FePa(PO4)2 (space group P-1); r2SCAN+U; highest spin moment in any atom-centred sphere 3.51 Bohr magnetons